Calculated properties

Within r2SCAN ΔSCF, a complex of substitutional N on the O site and substitutional Mg on the Al site (N_O–Mg_Al) in rhombohedral LaAlO3 (charge +2, atom: Mg with 5 O at 1.93 to 1.99 Å, part of the defect) (remark: such values missed their lab check, which had only other elements; the frozen core may make Mg's shifts 10 to 20% too large) is found to have a Mg 2p core-level binding energy shift relative to substitutional Mg on the Al site in charge state -1 of 0.77 eV, an initial-state Mg 2p binding-energy shift with respect to the Mg_Al defect with charge -1 of 0.76 eV and a final-state component of the Mg 2p CLS (vs. Mg_Al with q = -1) of 0.01 eV.
Within r2SCAN, a complex of substitutional La on the Zr site and substitutional Cl on the O site (La_Zr–Cl_O) in monoclinic ZrO2 (lowest-energy configuration for each charge state) (remark: not checked against measurements) is found to have an ε(0/1-) − Ev of 4.11 eV, a pressure coefficient of the (0/-1) charge transition level with respect to the valence band edge of 19 meV/GPa and a linear pressure coefficient of E_CBM − ε(0/-1) of -18 meV/GPa.
Within HSE06, substitutional Os on the Ge site (Os_Ge) in argutite (GeO2) (spin-polarized, total moment 0 μB at charge state +2 and 1 μB at charge state +1) (remark: such values missed their lab check) is found to have a Franck–Condon relaxation energy in charge state +2 after a vertical transition from charge state +1 of 0.74 eV, a Huang–Rhys factor for lattice relaxation after the charge-state change +1 → +2, evaluated in charge state +2 of 9.7, an effective phonon energy ħΩ in charge state +2, along the +2/+1 configuration coordinate of 67 meV, a Franck–Condon relaxation energy in charge state +1 after a vertical transition from charge state +2 of 0.76 eV, a Huang–Rhys factor for lattice relaxation after the charge-state change +2 → +1, evaluated in charge state +1 of 9.9 and an effective phonon energy ħΩ in charge state +1, along the +2/+1 configuration coordinate of 69 meV.
The nearest metal to an H on metal at interstitial H (charge -1) in amorphous In-Ga-Zn oxide (In:Ga:Zn = 1:1:2) was studied in LAK ΔSCF on r2SCAN geometries (remark: not checked against measurements; a learned potential made the glass; some sites include a lasting rearrangement of the glass; most sites probably have a lower form), where its 1-standard-deviation spread of the Ga 2p XPS chemical shift over the 9 sites at which that atom is gallium equals 0.16 eV and its 1-standard-deviation spread of the Zn 2p XPS chemical shift over the 22 sites at which that atom is zinc equals 0.30 eV.
Be/Si co-doped rocksalt GaN with 16.7% Be and 16.7% Si on the cation sites (zero external stress, random alloy modelled by one Ga32Be8Si8N48 SQS) was studied in r2SCAN+rVV10, where its cell volume per cation equals 17.79 Å^3.
The reaction Si-H* + W(NtBu)2(NMe2)2 → Si-NMe2* + WH(NtBu)2(NMe2) (ligand's swap with surface hydrogen) on H/Si(100)-(2×1) with one H at each end of every dimer (cell area 1.18 nm²) was studied in transition-state theory on HSE06-D3(BJ)//r2SCAN+rVV10 with a ωB97M-V cluster correction (remark: not checked against measurements), where its decadic logarithm of the unimolecular rate constant (s⁻¹) for reaction of the adsorbed complex at 100 °C equals -0.7, its decadic logarithm of the unimolecular rate constant (s⁻¹) for reaction of the adsorbed complex at 200 °C equals 2.0, its decadic logarithm of the unimolecular rate constant (s⁻¹) for reaction of the adsorbed complex at 300 °C equals 3.7 and its decadic logarithm of the unimolecular rate constant (s⁻¹) for reaction of the adsorbed complex at 400 °C equals 5.0.
Substitutional Sb on the Te site (Sb_Te) in ordered Mg0.75Cd0.25Te (space group P-43m) (atomically ordered alloy) was studied in r2SCAN+rVV10 with HSE06 band edges (remark: spin-orbit coupling matters here, and is left out; the host's gap may be too narrow; this method missed its lab check), where its ε(0/1-) − Ev equals 0.99 eV and its Ec − ε(0/1-) equals 1.76 eV.
A complex of substitutional Sr on the Hf site and substitutional N on the O site (Sr_Hf–N_O) in ordered Hf0.5Zr0.5O2 (space group Pc) (polar orthorhombic phase, Hf and Zr in alternate (001) planes, charge -1, on the O site with 2 Hf at 2.12 to 2.24 Å and 2 Zr at 2.15 to 2.26 Å, atom: Hf with 6 O at 2.00 to 2.25 Å and 1 N at 2.12 Å, 2.1 Å from the defect) was studied in r2SCAN ΔSCF (remark: such values missed their lab check, which had only other elements; the frozen core may make Hf's shifts 10 to 20% too large), where its EB(Hf 4f) − EB(Hf 4f, perfect crystal) equals -0.48 eV, its Hf 4f initial-state CLS vs. defect-free bulk equals -0.42 eV and its final-state relaxation contribution to the Hf 4f BE shift from the perfect-lattice value equals -0.06 eV.